Simulation summary

LDA predicts that Rb2PdH2 (space group I4/mmm) has a mean electron mass of 0.31 electron masses.